Calculated properties

With r2SCAN + Boltzmann transport with a constant relaxation time, we obtain for B2 LuAu (space group Pm-3m) (r2SCAN-relaxed structure) (remark: this method missed its lab check on Hall coefficients for a constant mean free path) a weak-field ordinary Hall coefficient at 295 K of 0.797 ×10⁻¹⁰ m³/C.
With LAK + Boltzmann transport with a constant mean free path, we obtain for Sr3Al2Ge2 (space group Immm) (r²SCAN geometry, a < b < c setting) (remark: the same calculation in r2SCAN missed its lab check; so anisotropic that a polycrystal's value can lie far from the mean) a low-field ordinary Hall constant at 295 K for a field applied along the a direction (positive if hole-like) of -0.151 ×10⁻¹⁰ m³/C, an ordinary low-field Hall coefficient R_H for B ∥ b at 295 K (negative for electrons) of 0.939 ×10⁻¹⁰ m³/C, a low-field ordinary Hall coefficient R_H at 295 K for B ∥ c of 3.06 ×10⁻¹⁰ m³/C and an orientationally averaged weak-field ordinary Hall coefficient at 295 K of 1.28 ×10⁻¹⁰ m³/C.
Calculations on AgMo6Se8 Chevrel phase (r2SCAN-relaxed structure) with r2SCAN + SOC + Boltzmann transport with a constant relaxation time (remark: the same calculation in r2SCAN missed its lab check on Hall coefficients for a constant mean free path) yield a low-field ordinary Hall constant at 295 K for a field applied along the a direction (positive if hole-like) of -3.98 ×10⁻¹⁰ m³/C, a low-field ordinary Hall coefficient R_H at 295 K for B ∥ c of -5.57 ×10⁻¹⁰ m³/C and an orientationally averaged weak-field ordinary Hall coefficient at 295 K of -4.51 ×10⁻¹⁰ m³/C.
With HSE06 + Boltzmann transport with a constant mean free path, we obtain for CaAuAl (space group Pnma) (r2SCAN structure, axes b < a < c) (remark: the same calculation in r2SCAN missed its lab check) a low-field ordinary Hall constant at 295 K for a field applied along the a direction (positive if hole-like) of 0.357 ×10⁻¹⁰ m³/C, an ordinary low-field Hall coefficient R_H for B ∥ b at 295 K (negative for electrons) of -0.776 ×10⁻¹⁰ m³/C, a low-field ordinary Hall coefficient R_H at 295 K for B ∥ c of 0.086 ×10⁻¹⁰ m³/C and an orientationally averaged weak-field ordinary Hall coefficient at 295 K of -0.111 ×10⁻¹⁰ m³/C.
Calculations on HfV2H4 (space group I4_1/a) (r2SCAN-relaxed structure) with r2SCAN + Boltzmann transport with a constant mean free path (remark: this method missed its lab check; the bands' parts of the mean Hall coefficient nearly cancel, so unequal scattering could change even its sign) yield a low-field ordinary Hall constant at 295 K for a field applied along the a direction (positive if hole-like) of 1.22 ×10⁻¹⁰ m³/C, a low-field ordinary Hall coefficient R_H at 295 K for B ∥ c of -3.36 ×10⁻¹⁰ m³/C and an orientationally averaged weak-field ordinary Hall coefficient at 295 K of -0.308 ×10⁻¹⁰ m³/C.
Calculations on AgO (space group P4_2/mmc) (r2SCAN-relaxed structure) with LAK + Boltzmann transport with a constant mean free path (remark: the same calculation in r2SCAN missed its lab check) yield a low-field ordinary Hall constant at 295 K for a field applied along the a direction (positive if hole-like) of -2.15 ×10⁻¹⁰ m³/C, a low-field ordinary Hall coefficient R_H at 295 K for B ∥ c of 1.43 ×10⁻¹⁰ m³/C and an orientationally averaged weak-field ordinary Hall coefficient at 295 K of -0.953 ×10⁻¹⁰ m³/C.
Calculations on Y2AlGe3 (space group Pnma) (r2SCAN structure, axes b < a < c) with r2SCAN + Boltzmann transport with a constant mean free path (remark: this method missed its lab check; a component's sign depends on the scattering that is assumed; the bands' parts of the mean Hall coefficient nearly cancel, so unequal scattering could change even its sign; so anisotropic that a polycrystal's value can lie far from the mean) yield a low-field ordinary Hall constant at 295 K for a field applied along the a direction (positive if hole-like) of -7.39 ×10⁻¹⁰ m³/C, an ordinary low-field Hall coefficient R_H for B ∥ b at 295 K (negative for electrons) of -0.081 ×10⁻¹⁰ m³/C, a low-field ordinary Hall coefficient R_H at 295 K for B ∥ c of 6.46 ×10⁻¹⁰ m³/C and an orientationally averaged weak-field ordinary Hall coefficient at 295 K of -0.340 ×10⁻¹⁰ m³/C.
Calculations on Zr4CuP (space group P4/mcc) (r2SCAN structure) with r2SCAN + SOC + Boltzmann transport with a constant mean free path (remark: the same calculation in r2SCAN missed its lab check) yield a low-field ordinary Hall constant at 295 K for a field applied along the a direction (positive if hole-like) of 1.63 ×10⁻¹⁰ m³/C, a low-field ordinary Hall coefficient R_H at 295 K for B ∥ c of 1.09 ×10⁻¹⁰ m³/C and an orientationally averaged weak-field ordinary Hall coefficient at 295 K of 1.45 ×10⁻¹⁰ m³/C.